1. the 180° domain wall on (010) in polar orthorhombic (Pca21) ZrO2, with the tetragonal pattern reversed and the polar layers in register, which is locally Pbca, strained across the polar axis by 0% along a and +3% along b: r²SCAN+rVV10 mean Zr bond length inside a domain 2.175 Å, ⟨d(Zr)⟩ at the DW 2.172 Å, avg. Zr bond length, DW migration TS 2.164 Å